DFT results

Q: What does SOGGA give for a (100)-oriented LaCo₂P₂ surface in P4/nmm (4.0 Å thick film)?
A: The vacuum work function is 3.38 eV.

Task: estimate the DFT (r2SCAN) result for a (100)-oriented La₄HfAs₅ surface in I4 (18.8 Å thick film).
Answer: vacuum work function 3.14 eV

Task: estimate the DFT (PBEsol) result for a (100)-oriented Ti₃In surface in I4/mmm (6.0 Å thick film).
Answer: vacuum work function 3.97 eV

Task: estimate the DFT (r2SCAN) result for a (110)-oriented fcc Ni surface (3.7 Å thick film).
Answer: vacuum work function 4.30 eV
In the lab, it shows a work function of 5.04 eV (fcc, single crystal, (110) face, photoemission).

Q: What does DFT-LDA give for a (100)-oriented BaMg₂Ge₂ surface in I4/mmm (6.9 Å thick film)?
A: The vacuum work function is 3.12 eV.

Q: What does DFT (PBEsol) give for a (010)-oriented Pd₃Au₂Al surface in Cmmm (12.4 Å thick film)?
A: The vacuum work function is 5.01 eV.

Task: estimate the DFT (r2SCAN) result for a (100)-oriented CoPt₃Ni₂ surface in C2/m (6.5 Å thick film).
Answer: vacuum work function 4.95 eV

Task: estimate the rev-vdW-DF2 result for an isolated sheet of HfZrTaS₆ in P312 (layer count 2).
Answer: vacuum work function 5.45 eV

Q: What does hybrid DFT (HSE06) give for a (10-10) slab of YPt₂Sn (approx. thickness 12 Å, Pd instead of the outermost Pt)?
A: The vacuum work function is 3.44 eV.

Task: estimate the BEEF-vdW result for a (001) slab of Ni₂Al₅ (approx. thickness 10 Å, Ga instead of the outermost Al).
Answer: vacuum work function 4.71 eV

Task: estimate the DFT (PBEsol) result for a (001) slab of MgScNi (approximately 8 Å thick, indexed in the ordered unit cell, with Zn on the outermost Mg sites).
Answer: vacuum work function 3.63 eV

Task: estimate the hybrid DFT (HSE06) result for a (001)-oriented Au₆CuIn₂ surface in P4₂/mnm (8.0 Å thick film).
Answer: vacuum work function 4.47 eV